gaseous CoCl2Br, name: bromodichlorocobalt by binary-encounter-Bethe (BEB) theory on G0W0 levels//ωB97X-D3(BJ) (remark: not checked against measurements) -> total electron-impact ionization cross section at the peak 13.5 Å², electron energy at the peak of the ionisation cross section 74 eV
gaseous Sb(CF3)2, name: bis(trifluoromethyl)antimony by binary-encounter-Bethe (BEB) theory on G0W0 levels//ωB97X-D3(BJ) (remark: this method missed its lab check) -> total electron-impact ionization cross section at the peak 13.8 Å²